SiO₂ (amorphous, surface OH: 4.1 nm⁻²), band of the antisymmetric Si-Cl stretch of Cl bonded to Si (3 modes per cell) at the reacting site after the step O-H* + Si2Cl6 → O-Si(SiCl3)Cl2* + HCl (SiCl3 = trichlorosilyl), 1.5 nm² cell | rev-vdW-DF2 (remark: not checked against measurements; one small patch, and a learned potential made the glass; the product may have lower forms) | absolute IR intensity A per cell (E-field perpendicular to the surface) 64 km/mol
otherwise H-covered Si(110), band of the symmetric Si-H stretch of SiH3 bonded to Si (one mode per cell) at the reacting site after the step SiH3Cl(g) → SiH3* + Cl* (at two bonded surface atoms (bare Si and bare Si)), 1.3 nm² cell | PBEsol (remark: not checked against measurements; the product may have lower forms) | absolute IR intensity A per cell (E-field perpendicular to the surface) 15 km/mol